Computed values

PET-MAD-S 1.6 (machine-learned potential) predicts that cubic KBaP (F-43m) has a lowest Γ-point phonon frequency excluding acoustic modes (imaginary reported as negative) of 117.4 cm⁻¹.
SCAN+rVV10 gives orthorhombic Ca2YPt2PdGa3 (Amm2) (under 3 GPa) a D(E) averaged from about 0.2 eV below to about 0.2 eV above EF of 0.493 states/eV per atom.
PET-OMat-S+D3(BJ) (machine-learned potential) gives alpha-Bi2SeO5 (Aem2) (+4.5% biaxial strain in the (010) plane, other dimensions held) an E_strain of 20.60 meV per atom and a mean in-plane stress (negative in compression) of 3.808 GPa.
SevenNet-0 (machine-learned potential) gives rhombohedral NaDyO2 (R-3m) a ΔHf of -2.84 eV per atom.